Computed values

Calculations on C on O's site with added F near the interface of amorphous SiO2 on amorphous InGaZnO4 (4.0 Å into the amorphous InGaZnO4 from interface 1) with HSE (remark: one site in one model; one charge is only metastable; the glass itself may hold the carrier; includes a wider rearrangement of the stack; an unsure charge correction; this method missed its lab check) yield a transition level above valence band of amorphous InGaZnO4 (+5/+3) of 3.19 eV.